Simulation summary

compound & space group & case & experimental value & functional & remark & result \\
\hline
Cs4TiF10 & C2 & - & - & derived from DFT (r²SCAN) & - & energy gap E$_{g}$ of the r²SCAN calculation used as input to G₀W₀ 1.92 eV \\
YIF8 & P-1 & - & - & r²SCAN+rVV10 & - & formation energy per atom -2.83 eV atom⁻¹ \\
Co$_{2}$RhSb$_{3}$ & P6$_{3}$/mmc & - & - & r²SCAN+rVV10 & - & atomic volume 17.2 Å^3/atom \\
LiV$_{2}$O$_{3}$ & C2/m & - & - & r²SCAN+U & - & ρ$_{calc}$ 4.76 g/cm3; E$_{hull}$ (compound itself excluded from the hull) -7 meV atom⁻¹; N(E$_{F}$) 0.22 per eV per atom \\
BaCo$_{8}$RuSi$_{4}$ & I4/mcm & (100) surface plane & - & DFT-r2SCAN & perhaps lowered by a distortion & surface formation energy 1.71 J/m^2 \\
LiBe$_{2}$AlO$_{4}$ & R$\bar{3}$m & - & - & DFT-r2SCAN & - & atomic volume 7.5 Å^3/atom \\
Mn$_{5}$FeIr$_{3}$ & Cmcm & (221) surface plane & - & DFT-r2SCAN & - & work function 4.46 eV \\
La$_{4}$Al$_{2}$O$_{9}$ & P2$_{1}$/c & non-spin-polarized & - & DFT-r2SCAN & - & ρ$_{calc}$ 5.28 g/cm3; energy of cohesion 6.86 eV atom⁻¹ \\
AcCoO$_{3}$ & Pm$\bar{3}$m & - & - & r²SCAN+U & - & atomic volume 12.1 Å^3/atom \\
SrV$_{2}$O$_{4}$Se$_{2}$ & P$\bar{1}$ & - & - & DFT-r2SCAN & - & formation energy per atom -2.20 eV atom⁻¹ \\
ZnGa$_{2}$HfS$_{6}$ & P$\bar{3}$m1 & - & - & r²SCAN+rVV10 & - & atomic volume 20.8 Å^3/atom \\
K$_{3}$As & P6$_{3}$/mmc & - & density 2.14 g/cm³ & r²SCAN+rVV10 & - & ρ$_{calc}$ 2.19 g/cm3; E$_{hull}$ (compound itself excluded from the hull) -95 meV atom⁻¹; energy of cohesion 1.93 eV atom⁻¹ \\
La$_{2}$ZnNiS$_{6}$ & P$\bar{1}$ & - & - & r²SCAN+rVV10 & - & atomic volume 20.3 Å^3/atom \\
Al$_{2}$WO$_{5}$ & P2$_{1}$/c & - & - & DFT-r2SCAN & - & ρ$_{calc}$ 6.96 g/cm3; E$_{hull}$ (compound itself excluded from the hull) 55 meV atom⁻¹; energy of cohesion 6.48 eV atom⁻¹; N(E$_{F}$) 0.05 per eV per atom \\
CaSiN$_{2}$ & Cmce & - & CaSiN2 (orthorhombic, Pbca): optical gap 4.16 eV (approximate value, diffuse reflection spectrum) & DFT-HSE06 & - & calculated bandgap 3.42 eV \\
CoAgSnGe$_{2}$ & P3$_{1}$21 & - & - & DFT-r2SCAN & - & atomic volume 17.7 Å^3/atom \\